## CaMoF₆ (calcium molybdenum fluoride) (R-3)
HSE06 results
theoretical band-gap energy: 2.27 eV

## NbCuZnGa (Pmmm)
r2SCAN results
real part of the dielectric function at 633 nm: 7.0
optical dielectric constant (imaginary part, 633 nm): 12

## Fr₂MnF₄ (francium manganese fluoride) (I4/mmm)
r²SCAN+U results
TN: 26 K
MFA critical temperature Tc: 62 K
asymptotic Curie temperature: -64 K
magnon bandwidth: 6.4 meV
largest spin-wave velocity: 3.0 km/s

## rubidium beryllium phosphate (Pna2₁)
HSE06 results
theoretical min. direct gap: 7.08 eV
theoretical fundamental gap including spin–orbit effects: 7.08 eV